DFT results

Crystal; Space group; Case; Method; Result
Fe₈Si; I4/mmm, tetragonal; (101) face, 6.2 Å film; HSE06; "electronic density of states near the Fermi level (within about 0.2 eV) 0.338 states/eV per atom; near-EF spin polarization -11.54 %; largest local spin magnetic moment μ_spin 3.154 μB"
Ti₂TaMo₆; C2/m, monoclinic; (001) face, 8.2 Å film; HISS; electronic density of states near the Fermi level (within about 0.2 eV) 0.649 states/eV per atom